DFT results

r²SCAN ΔSCF on r²SCAN+rVV10 geometries predicts that a Zn atom (in CH3Zn; bonded to C, and to 3 Co of the surface) of reacted ZnMe2 (split into CH3Zn (on Co) and CH3 (on Co)) on clean (0001) surface of cobalt (coverage 1.19 per nm²) (remark: its lab check passed, but had no case like this; its calibration, in a metal, may not carry over; other products may be lower) has a Zn 2p3/2 core-level binding energy relative to E_F (calibrated against one experimental peak) of 1021.18 eV.

HSE06 ΔSCF on r²SCAN+rVV10 geometries predicts that a surface Zn atom (bonded to 4 O; 1.1 Å below the adsorbate-free surface's top heavy atom) beside the adsorbed product of the step OH* + tBuOH → OtBu* + H2O on hydroxylated wurtzite ZnO(0001) (5.6 bridging OH/nm²) (coverage 0.92 per nm²) (remark: the slab has an unscreened polarization field; the slab's own field lowers the top's lines by roughly 0.2 eV against the substrate's; its calibration, in a metal, may not carry over; the product may have lower forms) has a Zn 2p3/2 BE (vs. E_vac of the adsorbate-free surface, one-point calibration to experiment) of 1024.63 eV.